Relaxed structures from a DFT study of the reaction MoO2I2* → MoOI2* + O* on Mo(321) precovered with 10.8 H per nm²

They can include metastable forms and reference structures, such as a clean host or a free molecule. Learned potentials proposed many of the starting structures, and made any amorphous part.

A slab (H12Mo66), relaxed in rev-vdW-DF2 with the first 30 atoms held:
78
Lattice="9.9571 0 0 -1.9914 11.1768 0 0 0 25" pbc="T T F"
Mo 0 0 6
Mo 7.966 1.863 6
Mo 5.974 3.726 6
Mo 3.983 5.588 6
Mo 1.991 7.451 6
Mo 0 9.314 6
Mo 2.987 0.532 6.841
Mo 0.996 2.395 6.841
Mo 8.961 4.258 6.841
Mo 6.97 6.121 6.841
Mo 4.978 7.983 6.841
Mo 2.987 9.846 6.841
Mo 5.974 1.065 7.683
Mo 3.983 2.927 7.683
Mo 1.991 4.79 7.683
Mo 0 6.653 7.683
Mo 7.966 8.516 7.683
Mo 5.974 10.379 7.683
Mo 8.961 1.597 8.525
Mo 6.97 3.46 8.525
Mo 4.978 5.322 8.525
Mo 2.987 7.185 8.525
Mo 0.996 9.048 8.525
Mo -0.996 10.911 8.525
Mo 3.983 0.266 9.366
Mo 1.991 2.129 9.366
Mo 0 3.992 9.366
Mo 7.966 5.854 9.366
Mo 5.974 7.717 9.366
Mo 3.983 9.58 9.366
Mo 6.988 0.802 10.23
Mo 5.002 2.656 10.229
Mo 3.009 4.525 10.222
Mo 1.015 6.389 10.21
Mo -0.987 8.258 10.209
Mo 6.984 10.115 10.213
Mo 0.036 1.315 11.05
Mo 2.014 8.764 11.047
Mo 8.007 3.179 11.068
Mo 6.008 5.031 11.062
Mo 4.027 6.908 11.056
Mo 0.028 10.631 11.06
Mo 3.004 1.864 11.89
Mo 1.011 3.731 11.901
Mo -0.989 5.593 11.858
Mo 6.991 7.443 11.909
Mo 4.981 9.319 11.88
Mo 2.99 11.164 11.882
Mo 7.957 0.468 12.771
Mo 5.968 2.355 12.803
Mo 3.962 4.235 12.763
Mo 1.998 6.089 12.755
Mo -0.02 7.919 12.752
Mo 7.946 9.803 12.768
Mo 1.014 1.073 13.545
Mo 8.997 2.96 13.491
Mo 6.982 4.831 13.54
Mo 4.961 6.732 13.481
Mo 2.937 8.515 13.46
Mo 0.98 10.327 13.47
H 6.89 1.195 14.176
H 9.172 1.178 14.246
H 5.144 4.97 14.245
Mo 3.91 1.587 14.333
H 7.113 3.139 14.317
Mo 1.926 3.466 14.332
Mo -0.016 5.297 14.305
Mo 7.901 7.185 14.277
Mo 5.893 9.017 14.33
H -0.867 10.466 14.264
Mo 3.815 10.822 14.351
H 2.011 1.655 15.106
H 8.129 5.496 15.169
H 3.553 3.181 15.291
H 1.075 4.515 15.648
H 7.061 8.235 15.606
H 4.957 10.002 15.637
H 4.813 0.554 15.66
